Computed values

Calculations on Ta$_4$WN$_5$ (space group No. 187) with r2SCAN yield a DOS near E$_F$ (about ±0.2 eV) of 0.225 states/eV per atom.
Calculations on Nb$_4$TeSe (space group No. 74) with r²SCAN+D3(BJ) yield a calculated density of 7.822 g/cc, a mean nearest-neighbour distance of 2.740 Å, an a-axis lattice constant of 4.820 Å, a unit cell dimension b of 4.847 Å, a c-axis lattice parameter of 21.02 Å and a mean separation ⟨d⟩ between selenium and its 5 closest neighbors of 2.683 Å.
Calculations on TiNiCoAl (space group No. 216) (at 8 GPa) with BEEF-vdW yield a DOS near E$_F$ (about ±0.2 eV) of 0.922 states/eV per atom and a Fermi velocity averaged over the Fermi surface of 2.609 10⁵ m/s.
With PBEsol, we obtain for RhPt5 (space group Cmmm) (+1.5% biaxial strain in the (010) plane) a lowest optical-branch frequency at the BZ center (negative for an imaginary mode) of 110.2 cm^-1.
Calculations on Hg$_3$BeSeTe$_3$ (space group No. 25) with MN15 yield a calculated minimum direct band gap of 1.683 eV.
With r2SCAN, we obtain for ecandrewsite (ZnTiO$_3$) (-1.2% biaxial strain in the (0001) plane) a strain component in the direction normal to (0001) of 1.035 %.
Calculations on Ti2ZnN (space group P63/mmc) with LDA yield a mean atomic volume of 12.4 Å3/atom.
Calculations on LiZnCl$_3$ (space group No. 36) with vdW-DF2 yield a calculated minimum direct band gap of 3.858 eV.